## monoclinic ZrO2 (P21/c), N on O's site next to Ta on Zr's site, charge 0, on the O site with 4 Zr at 2.15 to 2.27 Å, atom: O with 1 Ta at 1.98 Å and 2 Zr at 2.14 to 2.21 Å, 2.0 Å from the defect
r²SCAN ΔSCF results
remark: such values missed their lab check
core-level O 1s binding-energy shift (relative to the same site in the perfect crystal): 0.26 eV
core-level O 1s binding-energy shift (relative to the mean over O's sites in the perfect crystal): 0.04 eV
initial-state part of the O 1s shift (relative to the same site in the perfect crystal): 0.33 eV
final-state (screening) part of the O 1s shift (relative to the same site in the perfect crystal): -0.07 eV

## alpha-Al2O3 (R-3c), Ga on Al's site next to N on O's site, charge +3, atom: Ga with 5 O at 1.82 to 2.12 Å, part of the defect
r²SCAN ΔSCF results
remark: such values missed their lab check, which had only other elements
core-level Ga 2p binding-energy shift (relative to Ga on Al's site at charge 0): 1.45 eV
initial-state part of the Ga 2p shift (relative to Ga on Al's site at charge 0): 1.53 eV
final-state (screening) part of the Ga 2p shift (relative to Ga on Al's site at charge 0): -0.08 eV